Calculated properties

* monoclinic V3NbO8 (Pm): DFT-LDA (remark: doubtful: it includes the strain energy of another functional's geometry) ΔH_mix relative to VO2 (Pnma) and NbO2 (Pnma) -2.768 meV atom⁻¹